Calculated properties

the Co3Ta (10-10) surface in No. 194 (thickness t = 8.8 Å) was studied in DFT-HSE06 (remark: doubtful: it includes the strain energy of another functional's geometry), where its surface energy equals 0.80 J/m2.
the silver chloride (100) surface in No. 136 (thickness t = 3.5 Å) was studied in PET-OMat-S (machine-learned potential), where its surface energy equals 0.06 J/m2.
Within DFT-r2SCAN, the ZnPtBa (11-20) surface in No. 187 (thickness t = 8.8 Å) is found to have a surface energy of 0.73 J/m2.
The (0001) surface of MoGe2 in P6222 (6.7 Å film) was studied in DFT (LDA) (remark: doubtful: it includes the strain energy of another functional's geometry), where its surface energy equals 1.86 J/m2.
Within DFT-r2SCAN, the (100) surface of BaSr8Ca4 in I4/m (14.8 Å film) is found to have a surface energy of 0.46 J/m2.
Within DFT-HSE06, the cadmium metastannate (010) surface in No. 11 (thickness t = 6.5 Å) is found to have a surface energy of 1.05 J/m2.
Within DFT-PBEsol, the NbCaO4 (110) surface in No. 2 (thickness t = 3.7 Å) is found to have a surface energy of 0.55 J/m2.
Within DFT-HSE06, the Cu4Ag3 (100) surface in No. 139 (thickness t = 4.2 Å) (remark: doubtful: it includes the strain energy of another functional's geometry) is found to have a surface energy of 1.14 J/m2.